{"formula": "As2 Br2 S1 Se1", "sg": "No. 11", "xc": "PBE+D3(BJ)", "remark": "doubtful", "harmonic mean of the directional hole effective masses [m_0]": 2.135}
{"formula": "Bi2 Br3 I3", "sg": "No. 8", "case": "2D form, 2 layers", "xc": "DFT (PBE)", "remark": "doubtful", "E_vac − E_VBM [eV]": 6.39}
{"formula": "(11-20)-oriented As2 Cd1 Sn1 surface", "sg": "No. 166", "case": "6.0 Å film", "xc": "DFT (r2SCAN)", "electronic density of states near the Fermi level (within about 0.2 eV) [states/eV per atom]": 0.788}
{"formula": "Al1 Cd1 In1 O4", "sg": "No. 74", "xc": "DFT (PBE)", "volume per atom [Å³ per atom]": 12.6}
{"formula": "(100)-oriented Ga1 In2 P3 surface", "sg": "No. 119", "case": "8.2 Å film", "xc": "DFT (PBE)", "theoretical bandgap energy [eV]": 1.24}
{"formula": "Ag2 Al3", "sg": "No. 12", "xc": "DFT (PBE)", "theoretical bandgap energy [eV]": 0.00}
{"formula": "Cd1 Hg1 Te3 Zn1", "sg": "No. 156", "case": "under -2.4% of biaxial strain in the (0001) plane (on the ordered crystal's own axes)", "xc": "HSE06@PBE", "theoretical largest energy gap near the Fermi level [eV]": 0.898, "theoretical energy gap between occupied and unoccupied states [eV]": 0.898}
{"formula": "Ru2 Ta1 Ti1", "sg": "No. 123", "case": "neutral ruthenium-on-tantalum antisite, 32-atom cell, from the pure elements", "xc": "DFT (PBEsol)", "formation energy E_f [eV]": 0.31}
{"formula": "(11-20)-oriented In2 S3 surface", "sg": "No. 148", "case": "9.7 Å film", "xc": "DFT (r2SCAN)", "remark": "doubtful: it includes the strain energy of another functional's geometry", "surface energy [J/m2]": 0.40}
{"formula": "Al1 Sb1", "xc": "PBE+D3", "bulk modulus B_0 [GPa]": 54, "observed": "bulk modulus 58.2 GPa (zincblende)"}
{"formula": "(110)-oriented Heusler Ru2TiSn surface", "case": "8.8 Å film", "xc": "DFT (LDA)", "remark": "doubtful: it includes the strain energy of another functional's geometry", "surface energy [J/m2]": 2.44}
{"formula": "C3 Nb1 Ta1 Ti1", "sg": "No. 164", "case": "scandium-on-tantalum substitution (site 2 of 2), 25% Sc", "xc": "DFT (PBEsol)", "electronic density of states near the Fermi level (within about 0.4 eV) [states/eV per atom]": 0.289}
{"formula": "(11-20)-oriented Al2 Ga1 Sb3 surface", "sg": "No. 156", "case": "4.4 Å film", "xc": "PET-OMAD-S (machine-learned potential)", "surface energy [J/m2]": 0.52}
{"formula": "Ti2Ni2In", "sg": "P42/mnm", "case": "(100) surface, 6.8 Å film", "xc": "DFT (PBEsol)", "work function Φ [eV]": 4.02}
{"formula": "rock-salt BaSe", "sg": "Fm-3m", "case": "(001) surface, 16.4 Å film", "xc": "DFT (PBEsol)", "E_vac − E_CBM [eV]": 2.54, "observed": "BaSe (cubic, Fm-3m): electron affinity 0.95 eV (298 K)"}
{"formula": "(010)-oriented Al1 In2 P2 Sb1 surface", "sg": "No. 44", "case": "6.4 Å film", "xc": "DFT (r2SCAN)", "surface energy [J/m2]": 0.72}